Computed values

compound & symmetry & method & lattice constant a [Å] & c [Å] & ρ$_{calc}$ [g/cm3] & mean NN distance [Å] & Ge–neighbour distance averaged over the 4 closest atoms [Å] \\
\hline
Ga$_{2}$GeSe & I-42d & r²SCAN & 5.730 & 11.58 & 5.083 & 2.457 & 2.421 \\